Simulation summary

We ran DFT (r2SCAN) on Zn2InAlAs2S2 (#4) and found that its magnetic moment is 0.0 μB/atom.

When a (331)-oriented MgTiPt2 surface (#225) is calculated with DFT-PBEsol, the surface energy is 1.5 J/m2.

When Zn4N2ClF (#121) is calculated with r²SCAN+rVV10, the volume is 14 Å³/atom.

We ran DFT (r2SCAN) on La7Gd9Si8O40 (#1) and found that its density is 6.17 g/cm³, its energy above competing phases is 2 meV/atom and its cohesive energy is 6.94 eV/atom.